1. FeSi-type RuSi, $\mathrm{Te_{Ru}}$ defect, 1 in every 16 substituted: r²SCAN lattice parameter a 4.752 Å, mean distance between the dopant and its 13 nearest neighbours 2.816 Å, lattice volume change on a per-atom basis 2.715 %
2. Ti9ZnIn2 (P4/mmm), neutral Ti vacancy (site 3 of 4), 24-atom cell, from the pure elements: HSE06 (remark: doubtful: it includes the strain energy of another functional's geometry) E$_{form}$ 1.69 eV
3. BeLa3LuS7 (P63), Br substituting for S (site 1 of 3), 1 in 14: HSE06 (remark: doubtful: it includes the strain energy of another functional's geometry) energy of substitution 0.76 eV
4. cubic Ni$_2$GeO$_4$ (Fd-3m), $\mathrm{Se_{Ge}}$ defect, 1 in every 8 substituted: r²SCAN+rVV10 M$_{tot}$ per cell 32 μB, largest local magnetic moment (spin contribution) 1.676 μB